Formula; Symmetry; Case; Theory; Remark; Result
α-cristobalite SiO2(101) with a single-silanol density of 4.9 nm⁻²; -; "reaction O-Al(iBu)2* → O-AlH(iBu)* + Me2C=CH2 (β-hydride elimination; following O-H* + Al(iBu)3 → O-Al(iBu)2* + isobutane; the grafted Al is bonded to one O and one OH of the surface), in-plane supercell area of 1.63 nm²"; RPBE//r2SCAN+rVV10; "not checked against measurements; a higher saddle may lie on the way; the path ends above the lowest product, and the step's own rise may be far lower"; maximum rise in energy from any state to a later one on the full reaction and desorption profile 1.62 eV
adsorbate-free Ti (0001) facet; -; "surface Ti atom (bonded to H and 9 Ti; 0.1 Å below the adsorbate-free surface's top heavy atom; one of 3 alike) beside reacted SiMe2(NMe2)2 (split into C4H10NSi (on Ti), 2 × H (on Ti) and C2H6N (on Ti)), adsorbed at a surface density of 0.84 × 10¹⁴ per cm²"; RPBE ΔSCF on r2SCAN+rVV10 geometries; "its lab check passed, but had no case like this; other products may be lower"; "EB(Ti 2p3/2) (EF = 0, calibrated to one experimental line) 453.66 eV; ΔEB(Ti 2p3/2) relative to the substrate line -0.07 eV"
the aqueous equilibrium [TiO(H2O)5]²⁺ + C2H8O7P2 ⇌ [Ti(C2H8O7P2)(OH)2(H2O)2]²⁺ + 2 H2O; -; ligand, in any protonation state: 1-hydroxyethane-1,1-diphosphonate; LC-ωPBE-D3(BJ)/SMD//B3LYP-D4 with no outer waters; not checked against measurements, and ωB97M-V/SMD's mean absolute error on binding constants is 9.3 log units; log_10 K (25 °C) 2.8
substrate-free film of 6 cation layers cut parallel to (10-10) from a wurtzite-type ZnO crystal (P63mc); -; (2×1) surface supercell, unpassivated, 1 Ga_Zn + 1 N_O per 34 Å², dopants in the top cation layer; r2SCAN on r2SCAN+rVV10 geometries; the same calculation in r2SCAN+rVV10 missed its lab check; energy change on moving Ga from the film's middle to the site, negative if favorable -0.744 eV per Ga
SiHCl2–Cl bond-breaking step SiHCl3* → SiHCl2* + Cl* on Si-terminated TaSi2(10-12) with 7.9 CH3 nm⁻² preadsorbed; -; in-plane cell area 1.53 nm²; optB88-vdW//rev-vdW-DF2; "not checked against measurements; the surface itself rearranges; the layer rearranges into a higher form than its reference, and a lower one may exist; an adsorbed state may be short-lived; the layer has a lower arrangement that the search missed"; reaction energy for separately adsorbed reactants and products -0.18 eV
hexagonal gallium mononitride; -; S_N-F_i pair, charge 0, Cs symmetry, local vibrational mode: the 2nd highest of 7, mostly of atoms other than the defect's F; PBEsol at r2SCAN's lattice; may lie within the host's longitudinal optical band; harmonic frequency 755 cm^-1
ordered Ga0.75Al0.25P; P-43m, No. 215; Ba_Ga defect, atomically ordered alloy, growth limit most favourable to defect formation, barium and gallium chemical potentials of -2.41 and -0.74 eV, respectively, measured from the elements; r2SCAN with HSE06 band edges; "not converged with the cell's size; not checked against measurements"; "formation energy E_f of the defect with charge +2 for a Fermi level at the top of the valence band 3.88 eV; formation energy E_f of the defect with charge +1 for a Fermi level at the top of the valence band 3.69 eV; formation energy E_f of the defect with charge 0 for a Fermi level at the top of the valence band 4.03 eV; formation energy E_f of the defect with charge -1 for a Fermi level at the top of the valence band 5.12 eV; E_form (EF at midgap) 3.98 eV"
NiCl2(10-14); -; ligand transfer Cl* + Zn(CH3)2 → CH3* + ZnCl(CH3), which hands CH3 to a top Ni atom (originally bonded to 5 Cl), 1.44 nm² cell; rev-vdW-DF2//r2SCAN+rVV10; "not checked against measurements; its electronic state is in doubt; the product has a lower form"; overall reaction energy, separated reactants to separated products 0.33 eV